Computed values

Ag4GeS4 [P-421c] / PBE / computed E_gap 0.32 eV
ZrPdZn [Pnma] / r²SCAN / computed E_gap 0.00 eV
W2Be2C3 [P63/mmc] / r²SCAN / computed E_gap 0.00 eV
TlLuSCl2 [Pnma] / HSE06 / computed E_gap 3.56 eV
Li4MgIrO6 [C2] / r²SCAN / computed E_gap 0.84 eV
LaPtAl3 [I4mm] / r²SCAN / computed E_gap 0.00 eV
Lu3Ta2O9(OH) [P21/c] / r2SCANh / computed E_gap 5.33 eV
ZnSi4P4Br2 [Pm] / HSE06 / computed E_gap 0.73 eV
KSr3GeCl3 [I4132] / HSEsol / computed E_gap 0.68 eV
Sr3Al2N4 [Pnna] / HSE06 / computed E_gap 3.05 eV
K2NaTlP2 [Ibam] / r2SCAN+rVV10 / computed E_gap 0.96 eV
NaVMoO6 [Cm] / HSE06 / computed E_gap 4.25 eV
K2CuNbS4 [Fddd] / an optimally tuned hybrid with spin-orbit coupling / computed E_gap 3.65 eV
Sc2(SeO3)3 [P63/m] / HSE06 / computed E_gap 5.68 eV
KThTa2N5 [P4/mmm], start: HSE06 / GW (G0W0 from HSE06) / computed E_gap 0.42 eV
MnRe2O8 [P-3m1] / r2SCAN+U / computed E_gap 3.03 eV
Li2PtS2 [C2/m] / r2SCAN+D4 / computed E_gap 0.91 eV
NaMgBi [P4/nmm] / HSEsol / computed E_gap 0.72 eV
Cs2Cd3GeAs4 [C222] / r2SCAN+rVV10 / computed E_gap 0.23 eV
ZrCuSiAs-type LaMnAsO / HSE06 / computed E_gap 1.74 eV; vs lab value: band gap = 1.1 eV (ZrCuSiAs type, approximate value)
NaLi5O3 [Amm2] / HSE06 / computed E_gap 5.56 eV
Cd2P6O17 [P21/c] / r2SCAN+rVV10 / computed E_gap 5.21 eV
CoFe2O2F4 [P21] / r2SCAN+U / computed E_gap 2.56 eV
Rb2PbO2F2 [Pbam] / HSE06 / computed E_gap 2.58 eV